DFT results

According to r2SCAN+rVV10, polar orthorhombic (Pca21) Hf0.5Zr0.5O2 with Mg on 3.12% of the cation sites and compensating vacancies on 1.56% of the O sites ((111) layer under equibiaxial strain of 0%, one Zr16Hf15MgO63 special quasi-random cell, domain-wall-free polarization reversal through the tetragonal phase) (remark: this method missed its lab check; real films switch at far lower fields) has an Ec,int from the path's maximum slope, forward direction of 11.5 MV/cm and a backward-switching intrinsic Ec, from the steepest gradient of the energy–polarization path of 10.8 MV/cm.
At the r2SCAN+rVV10 level, polar orthorhombic HfO2 (space group 29) with a cation-site C fraction of 6.25% (no applied stress, one quasirandom Hf30C2O64 supercell, single-domain homogeneous reversal, Pbcm-mediated, O crossing from one side of the cation planes to the other) (remark: this method missed its lab check; real films switch at far lower fields) shows an Ec,int from the path's maximum slope, forward direction of 32.9 MV/cm and a backward-switching intrinsic Ec, from the steepest gradient of the energy–polarization path of 31.3 MV/cm.
According to DFT (PBEsol), Sc-substituted wurtzite AlN (8.33% cation-site substitution) (ε = +1% (biaxial), (0001) film, Al44Sc4N48 SQS supercell, collective wurtzite-to-wurtzite inversion via the layered-hexagonal geometry) (remark: the same calculation in r2SCAN+rVV10 missed its lab check; real films switch at far lower fields) has an Ec,int from the path's maximum slope, forward direction of 26.9 MV/cm and a backward-switching intrinsic Ec, from the steepest gradient of the energy–polarization path of 26.8 MV/cm.
At the DFT (PBEsol) level, HfO2 in the polar orthorhombic Pca2_1 structure with Y replacing 3.12% and Gd replacing 3.12% of the cations, charge-balanced by vacancies on 1.56% of the O sites (no applied stress, one quasirandom Hf30YGdO63 supercell, single-domain homogeneous reversal, Pbcm-mediated, O crossing from one side of the cation planes to the other) (remark: the same calculation in r2SCAN+rVV10 missed its lab check; real films switch at far lower fields) shows an Ec,int from the path's maximum slope, forward direction of 18.7 MV/cm and a backward-switching intrinsic Ec, from the steepest gradient of the energy–polarization path of 18.5 MV/cm.
According to r2SCAN+rVV10, Hf0.5Zr0.5O2:(Ta,N) in the polar Pca2₁ phase, 6.25% cation-site Ta and 3.12% anion-site N (no applied stress, one quasirandom Hf15Zr15Ta2O62N2 supercell, single-domain homogeneous reversal by way of the T phase (P4_2/nmc)) (remark: this method missed its lab check; real films switch at far lower fields) has an Ec,int from the path's maximum slope, forward direction of 13.6 MV/cm and a backward-switching intrinsic Ec, from the steepest gradient of the energy–polarization path of 14.5 MV/cm.
At the r2SCAN meta-GGA level, polar orthorhombic (Pca21) ZrO2 with Mg on 3.12% of the cation sites and compensating vacancies on 1.56% of the O sites ((001) layer under equibiaxial strain of -2%, one Zr31MgO63 special quasi-random cell, domain-wall-free switching with interchange of spacer and polar sublayers) (remark: the same calculation in r2SCAN+rVV10 missed its lab check; real films switch at far lower fields) shows an Ec,int from the path's maximum slope, forward direction of 8.9 MV/cm and a backward-switching intrinsic Ec, from the steepest gradient of the energy–polarization path of 6.9 MV/cm.
According to r2SCAN+rVV10, Ga-substituted wurtzite Al0.75Sc0.25N (16.7% cation-site substitution) (ε = 0% (biaxial), (0001) film, Al28Sc12Ga8N48 SQS supercell, collective wurtzite-to-wurtzite inversion via the layered-hexagonal geometry) (remark: this method missed its lab check; real films switch at far lower fields) has an Ec,int from the path's maximum slope, forward direction of 28.5 MV/cm and a backward-switching intrinsic Ec, from the steepest gradient of the energy–polarization path of 28.2 MV/cm.
At the r2SCAN meta-GGA level, Mg and Hf co-doped wurtzite GaN (12.5% and 12.5% of cation sites, respectively) (zero stress, single Ga36Mg6Hf6N48 SQS, homogeneous polarization switching via the nonpolar h-BN-like phase) (remark: the same calculation in r2SCAN+rVV10 missed its lab check; real films switch at far lower fields) shows an Ec,int from the path's maximum slope, forward direction of 25.1 MV/cm and a backward-switching intrinsic Ec, from the steepest gradient of the energy–polarization path of 26.2 MV/cm.
According to DFT (PBEsol), Li and B co-doped wurtzite ZnO (16.7% and 16.7% of cation sites, respectively) (zero stress, single Zn32Li8B8O48 SQS, homogeneous polarization switching via the nonpolar h-BN-like phase) (remark: the same calculation in r2SCAN+rVV10 missed its lab check; real films switch at far lower fields) has an Ec,int from the path's maximum slope, forward direction of 20.8 MV/cm and a backward-switching intrinsic Ec, from the steepest gradient of the energy–polarization path of 28.5 MV/cm.
At the r2SCAN meta-GGA level, polar orthorhombic (Pca21) Hf0.5Zr0.5O2 with Pb on 6.25% of the cation sites and compensating vacancies on 3.12% of the O sites (no applied stress, one quasirandom Hf15Zr15Pb2O62 supercell, single-domain homogeneous reversal, Pbcm-mediated, O crossing from one side of the cation planes to the other) (remark: the same calculation in r2SCAN+rVV10 missed its lab check; real films switch at far lower fields) shows an Ec,int from the path's maximum slope, forward direction of 15.9 MV/cm and a backward-switching intrinsic Ec, from the steepest gradient of the energy–polarization path of 15.9 MV/cm.
According to r2SCAN+rVV10, Hf0.5Zr0.5O2 in the polar orthorhombic Pca2_1 structure with La replacing 6.25% and Ti replacing 3.12% of the cations, charge-balanced by vacancies on 1.56% of the O sites (no applied stress, one quasirandom Zr15Hf14La2TiO63 supercell, single-domain homogeneous reversal, Pbcm-mediated, O crossing from one side of the cation planes to the other) (remark: this method missed its lab check; real films switch at far lower fields) has an Ec,int from the path's maximum slope, forward direction of 14.5 MV/cm and a backward-switching intrinsic Ec, from the steepest gradient of the energy–polarization path of 14.8 MV/cm.
According to r2SCAN meta-GGA, polar orthorhombic (Pca21) Hf0.5Zr0.5O2 with Ge on 6.25% of the cation sites and uncompensated vacancies on 1.56% of the O sites (stress-free, one quasi-random Hf15Zr15Ge2O63 cell, uniform polarization reversal through the tetragonal structure) (remark: the same calculation in r2SCAN+rVV10 missed its lab check; the tetragonal structure is distorted; real films switch at far lower fields) has an Ec,int from the path's maximum slope, forward direction of 10.4 MV/cm and a backward-switching intrinsic Ec, from the steepest gradient of the energy–polarization path of 11.1 MV/cm.
According to r2SCAN+rVV10, polar orthorhombic (Pca21) Hf0.5Zr0.5O2 with Mg on 3.12% of the cation sites and compensating vacancies on 1.56% of the O sites (no applied stress, one quasirandom Zr16Hf15MgO63 supercell, single-domain homogeneous reversal, Pbcm-mediated, O crossing from one side of the cation planes to the other) (remark: this method missed its lab check; real films switch at far lower fields) has an Ec,int from the path's maximum slope, forward direction of 15.5 MV/cm and a backward-switching intrinsic Ec, from the steepest gradient of the energy–polarization path of 15.5 MV/cm.
According to DFT-LDA, polar orthorhombic (Pca21) Hf0.5Zr0.5O2 with Cd on 3.12% of the cation sites and compensating vacancies on 1.56% of the O sites (no applied stress, one quasirandom Zr16Hf15CdO63 supercell, single-domain homogeneous reversal by way of the T phase (P4_2/nmc)) (remark: the same calculation in r2SCAN+rVV10 missed its lab check; real films switch at far lower fields) has an Ec,int from the path's maximum slope, forward direction of 10.6 MV/cm and a backward-switching intrinsic Ec, from the steepest gradient of the energy–polarization path of 9.7 MV/cm.
According to r2SCAN meta-GGA, polar orthorhombic (Pca21) Hf0.5Zr0.5O2 with Co on 3.12% of the cation sites and compensating vacancies on 1.56% of the O sites (no applied stress, one quasirandom Zr16Hf15CoO63 supercell, single-domain homogeneous reversal, Pbcm-mediated, O crossing from one side of the cation planes to the other) (remark: the same calculation in r2SCAN+rVV10 missed its lab check; real films switch at far lower fields) has an Ec,int from the path's maximum slope, forward direction of 16.1 MV/cm and a backward-switching intrinsic Ec, from the steepest gradient of the energy–polarization path of 16.2 MV/cm.
At the r2SCAN meta-GGA level, B-substituted wurtzite AlN (8.33% cation-site substitution) (zero stress, single Al44B4N48 SQS, homogeneous polarization switching via the nonpolar h-BN-like phase) (remark: the same calculation in r2SCAN+rVV10 missed its lab check; real films switch at far lower fields) shows an Ec,int from the path's maximum slope, forward direction of 33.7 MV/cm and a backward-switching intrinsic Ec, from the steepest gradient of the energy–polarization path of 33.6 MV/cm.
At the DFT-LDA level, Pca2₁ HfO2 with La on 6.25% and Ta on 6.25% of the cation sites (no applied stress, one quasirandom Hf28La2Ta2O64 supercell, single-domain homogeneous reversal, Pbcm-mediated, O crossing from one side of the cation planes to the other) (remark: the same calculation in r2SCAN+rVV10 missed its lab check; real films switch at far lower fields) shows an Ec,int from the path's maximum slope, forward direction of 18.8 MV/cm and a backward-switching intrinsic Ec, from the steepest gradient of the energy–polarization path of 18.1 MV/cm.
At the r2SCAN meta-GGA level, polar orthorhombic ZrO2 (space group 29) with a cation-site Ce fraction of 6.25% ((001) layer under equibiaxial strain of +1%, one Zr30Ce2O64 special quasi-random cell, domain-wall-free polarization reversal through the tetragonal phase) (remark: the same calculation in r2SCAN+rVV10 missed its lab check; real films switch at far lower fields) shows an Ec,int from the path's maximum slope, forward direction of 8.2 MV/cm and a backward-switching intrinsic Ec, from the steepest gradient of the energy–polarization path of 8.0 MV/cm.
At the DFT-LDA level, wurtzite Ga0.75Sc0.25N with B on 12.5% of the cation sites (stress-free, one quasi-random Ga30Sc12B6N48 cell, uniform polarization reversal through the layered hexagonal structure) (remark: the same calculation in r2SCAN+rVV10 missed its lab check; real films switch at far lower fields) shows an Ec,int from the path's maximum slope, forward direction of 24.9 MV/cm and a backward-switching intrinsic Ec, from the steepest gradient of the energy–polarization path of 25.1 MV/cm.
According to r2SCAN meta-GGA, polar orthorhombic (Pca21) HfO2 with Y on 6.25% of the cation sites and compensating vacancies on 1.56% of the O sites, with the dopants filling adjacent cation planes in turn, normal to the polar phase's b axis (Hf30Y2O63 simulation cell under stress-free conditions, homogeneous 180° switching with the roles of the ferroelectric and spacer layers reversed) (remark: the same calculation in r2SCAN+rVV10 missed its lab check; another path to the same state is lower; real films switch at far lower fields) has an Ec,int from the path's maximum slope, forward direction of 16.1 MV/cm and a backward-switching intrinsic Ec, from the steepest gradient of the energy–polarization path of 13.8 MV/cm.
According to DFT (PBEsol), B-substituted wurtzite Al0.75Sc0.25N (8.33% cation-site substitution) (ε = -2% (biaxial), (0001) film, Al32Sc12B4N48 SQS supercell, collective wurtzite-to-wurtzite inversion via the layered-hexagonal geometry) (remark: the same calculation in r2SCAN+rVV10 missed its lab check; real films switch at far lower fields) has an Ec,int from the path's maximum slope, forward direction of 26.0 MV/cm and a backward-switching intrinsic Ec, from the steepest gradient of the energy–polarization path of 27.0 MV/cm.
According to DFT (PBEsol), polar orthorhombic (Pca21) HfO2 with Ca on 3.12% of the cation sites and compensating vacancies on 1.56% of the O sites ((111) layer under equibiaxial strain of -1%, one Hf31CaO63 special quasi-random cell, domain-wall-free polarization reversal through the tetragonal phase) (remark: the same calculation in r2SCAN+rVV10 missed its lab check; real films switch at far lower fields) has an Ec,int from the path's maximum slope, forward direction of 14.3 MV/cm and a backward-switching intrinsic Ec, from the steepest gradient of the energy–polarization path of 12.0 MV/cm.
At the r2SCAN meta-GGA level, polar orthorhombic (Pca21) ZrO2 with Ti on 6.25% of the cation sites ((001) film at +2% biaxial strain, one quasi-random Zr30Ti2O64 cell, uniform polarization reversal with oxygen crossing the cation planes, through Pbcm) (remark: the same calculation in r2SCAN+rVV10 missed its lab check; real films switch at far lower fields) shows an Ec,int from the path's maximum slope, forward direction of 14.7 MV/cm and a backward-switching intrinsic Ec, from the steepest gradient of the energy–polarization path of 14.7 MV/cm.
According to DFT (PBEsol), polar orthorhombic (Pca21) HfO2 ((011) film at -1% biaxial strain, uniform polarization reversal with the polar and spacer layers swapping roles) (remark: the same calculation in r2SCAN+rVV10 missed its lab check; real films switch at far lower fields) has an Ec,int from the path's maximum slope, forward direction of 18.8 MV/cm and a backward-switching intrinsic Ec, from the steepest gradient of the energy–polarization path of 18.7 MV/cm.